| formula | symmetry | case | functional | remark | conduction band minimum below the vacuum level [eV] |
|---|---|---|---|---|---|
| As2O3 (diarsenic trioxide) | C2 | freestanding sheet, 3-layer | r2SCAN+D3(BJ) | - | 2.22 |
| CuAl2AsSe2 (100) | I-4m2 | thickness t = 3.9 Å | vdW-DF2 | - | 4.20 |
| scheelite lanthanum orthoniobate (101) | - | thickness t = 4.9 Å | r2SCAN+rVV10+SOC | - | 2.12 |
| MgCdTe2 (010) | C2/m | thickness t = 4.2 Å | DFT (LDA) | - | 3.81 |
| Ba2SnTe3 (11-20) | P-3m1 | thickness t = 7.1 Å | HISS+SOC | - | 2.92 |
| Cu2HgGeS2Te2 (110) | Fmm2 | thickness t = 5.8 Å | DFT-PBEsol | - | 5.06 |
| Li3Ba2TaN4 (001) | C2/c | thickness t = 14.4 Å | DFT-r2SCAN | - | 1.07 |
| AgZnGaSe3 | Cm | (010) surface, 4.0 Å film | DFT-r2SCAN | - | 3.47 |
| Ti2FePtSb2 (110) | I-42d | thickness t = 6.4 Å | DFT-HSE06 | - | 3.97 |
| InGaSSe | P3m1 | freestanding sheet, 1-layer-thick film | PBEsol+D3(BJ) | doubtful | 4.37 |
| α-cristobalite beryllium difluoride (001) | - | thickness t = 6.6 Å | DFT (LDA) | - | 2.85 |
| InAl3N4 (11-20) | R3m | thickness t = 8.0 Å | DFT-HSE06 | - | 3.44 |
| Mo3S3SeTe2 | Cm | sheet, 2 layers | r2SCAN+D3(BJ) | doubtful | 3.57 |
| orthorhombic lanthanum orthotantalate (110) | - | thickness t = 7.6 Å | GAM | - | 2.48 |
| SrScIn (100) | P4/nmm | thickness t = 9.8 Å | r2SCAN+SOC | - | 3.01 |
| B4PAs2Sb (11-20) | R3m | thickness t = 3.4 Å | MVS | - | 4.05 |